Simulation summary

The reaction O-H* + HfCp2Cl2 → O-Hf(C5H5)2Cl* + HCl (HfCp2Cl2 = dichlorobis(cyclopentadienyl)hafnium) at a full inhibitor layer of bis(dimethylamino)dimethylsilane (bound by SiMe2(NMe2)2 + H* → SiC4H12N* + C2H7N; 2.1 per nm²) on amorphous SiO2 with 4.1 OH per nm² (1.45 nm² cell, gas at 10 Pa) was studied in transition-state theory on r2SCAN+rVV10 (remark: not checked against measurements; an unconfirmed saddle; one patch of a glass that a learned potential made; the slab has a lower form; with estimated vibrations), where its Arrhenius activation energy of the reaction from the adsorbed state (250 °C) equals 1.60 eV, its log10 of the prefactor of the reaction from the adsorbed state in s⁻¹ (250 °C) equals 10.6, its log10 of the rate constant of the reaction from the adsorbed state in s⁻¹ (250 °C) equals -4.9, its log10 of the reverse rate constant in s⁻¹ (250 °C) equals 11.3 and its log10 of the reaction probability per collision (250 °C) equals -15.3.

The reaction O-H* + MoO2Cl2 → O-MoO2Cl* + HCl at a full inhibitor layer of 1,3-diisopropylimidazol-2-ylidene (bound by IiPr → IiPr*; 0.9 per nm²) on amorphous Al<sub>2</sub>O<sub>3</sub> film surface with an areal OH density of 7.2/nm² (at a gas pressure of 10 Pa, in a 1.11 nm² simulation cell) was studied in transition-state theory on ωB97M-V//r2SCAN+rVV10 (remark: not checked against measurements; one patch of a glass that a learned potential made; the slab has a lower form; with estimated vibrations), where its Arrhenius activation energy of the reaction from the adsorbed state (400 °C) equals 0.86 eV, its log10 of the rate constant of the reaction from the adsorbed state in s⁻¹ (400 °C) equals 6.8, its log10 of the reverse rate constant in s⁻¹ (400 °C) equals 7.3, its Arrhenius activation energy of desorption of the gaseous product (400 °C) equals 0.59 eV, its log10 of the rate constant of desorption of the gaseous product in s⁻¹ (400 °C) equals 10.8 and its log10 of the reaction probability per collision (400 °C) equals 0.0.

Within transition-state theory on rev-vdW-DF2//r2SCAN+rVV10, the reaction N-H* + HfCl4 → N-HfCl3* + HCl at a full inhibitor layer of butanoic acid (bound by nPrCOOH + NH2* → C4H7O2* + NH3; 4.3 per nm²) on amorphous Si3N4 with 4.3 NH2 and 4.3 NH per nm² (1.16 nm² cell, gas at 10 Pa) (remark: not checked against measurements; from a constrained structure, not a true saddle; its edge-sharing tetrahedra may be unusually reactive; one patch of a glass that a learned potential made; the slab has a lower form; the true top may be higher; with estimated vibrations) is found to have a Arrhenius activation energy of the reaction from the adsorbed state (250 °C) of 1.37 eV, a log10 of the rate constant of the reaction from the adsorbed state in s⁻¹ (250 °C) of -0.1 and a log10 of the reaction probability per collision (250 °C) of -10.4.

The reaction O-H* + MoCl5 → O-MoCl4* + HCl at a full inhibitor layer of bis(dimethylamino)dimethylsilane (bound by SiMe2(NMe2)2 + H* → SiC4H12N* + C2H7N; 2.3 per nm²) on hydroxylated monoclinic ZrO<sub>2</sub>(-111) with 4.5 bridging OH nm⁻² (at a gas pressure of 10 Pa, in a 1.33 nm² simulation cell) was studied in transition-state theory on HSE06-D3(BJ)//r2SCAN+rVV10 (remark: not checked against measurements; a structure isn't fully relaxed; from a constrained structure, not a true saddle; the reference layer relaxed to a lower form; with estimated vibrations), where its Arrhenius activation energy of the reaction from the adsorbed state (400 °C) equals 3.26 eV, its log10 of the rate constant of the reaction from the adsorbed state in s⁻¹ (400 °C) equals -12.0 and its log10 of the reaction probability per collision (400 °C) equals -25.7.

The reaction AlMe3 → C3H8Al* + H* (by C-H scission; AlMe3 = trimethylaluminium) on Ru(0001) (clean surface) (at a gas pressure of 10 Pa, in a 1.01 nm² simulation cell) was studied in transition-state theory on r2SCAN+rVV10 (remark: this method missed its lab check on sticking probabilities; a lower path may exist; with estimated vibrations), where its Arrhenius activation energy of the reaction from the adsorbed state (250 °C) equals 0.50 eV, its log10 of the prefactor of the reaction from the adsorbed state in s⁻¹ (250 °C) equals 13.8, its log10 of the rate constant of the reaction from the adsorbed state in s⁻¹ (250 °C) equals 9.0 and its log10 of the reaction probability per collision (250 °C) equals 0.0.

Within transition-state theory on r2SCAN+rVV10, the reaction Hf(MeCp)2Me(OMe) → C14H19HfO* + H* (by C-H scission; Hf(MeCp)2Me(OMe) = methoxo(methyl)bis(methylcyclopentadienyl)hafnium) at a full inhibitor layer of butanal (bound by butanal → C4H7O* + ½ H2; 4.0 per nm²) on W(110) (clean surface) (at a gas pressure of 10 Pa, in a 1.48 nm² simulation cell) (remark: not checked against measurements; with estimated vibrations) is found to have a Arrhenius activation energy of the reaction from the adsorbed state (250 °C) of 1.70 eV, a log10 of the prefactor of the reaction from the adsorbed state in s⁻¹ (250 °C) of 10.7, a log10 of the rate constant of the reaction from the adsorbed state in s⁻¹ (250 °C) of -5.7 and a log10 of the reaction probability per collision (250 °C) of -18.1.

The reaction O-H* + WCl5 → O-WCl4* + HCl on amorphous HfO<sub>2</sub> film surface with an areal OH density of 6.7/nm² (at a gas pressure of 10 Pa, in a 1.19 nm² simulation cell) was studied in transition-state theory on r2SCAN+rVV10 (remark: this method missed its lab check on sticking probabilities; a higher saddle may lie on the way; includes a rearrangement of the surface; one patch of a glass that a learned potential made; other bonds change too; the saddle may be that of another motion; with estimated vibrations), where its Arrhenius activation energy of the reaction from the adsorbed state (250 °C) equals 0.94 eV, its log10 of the prefactor of the reaction from the adsorbed state in s⁻¹ (250 °C) equals 11.9 and its log10 of the rate constant of the reaction from the adsorbed state in s⁻¹ (250 °C) equals 2.8.

The reaction HfCpCl3 → HfCl3* + C5H5* (HfCpCl3 = trichloro(cyclopentadienyl)hafnium) at a full inhibitor layer of acetylacetone (enol) (bound by Hacac → C5H7O2* + ½ H2; 2.7 per nm²) on bare Cu(111) (1.48 nm² cell, gas at 10 Pa) was studied in transition-state theory on rev-vdW-DF2//r2SCAN+rVV10 (remark: not checked against measurements; from a constrained structure, not a true saddle; the inhibitors move aside, over an unknown barrier; with estimated vibrations), where its Arrhenius activation energy of the reaction from the adsorbed state (250 °C) equals 0.99 eV, its log10 of the rate constant of the reaction from the adsorbed state in s⁻¹ (250 °C) equals 3.6 and its log10 of the forward rate per site in s⁻¹, ignoring the reverse reaction (250 °C) equals -5.7.

The reaction HfCl4 → HfCl3* + Cl* at a full inhibitor layer of aniline (bound by aniline → C6H6N* + ½ H2; 4.5 per nm²) on bare TiN(100) (1.78 nm² cell, gas at 10 Pa) was studied in transition-state theory on r2SCAN+rVV10 (remark: not checked against measurements; from a constrained structure, not a true saddle; the inhibitors move aside, over an unknown barrier; with estimated vibrations), where its Arrhenius activation energy of the reaction from the adsorbed state (250 °C) equals 1.24 eV, its log10 of the prefactor of the reaction from the adsorbed state in s⁻¹ (250 °C) equals 11.6, its log10 of the rate constant of the reaction from the adsorbed state in s⁻¹ (250 °C) equals -0.3 and its log10 of the reaction probability per collision (250 °C) equals -14.2.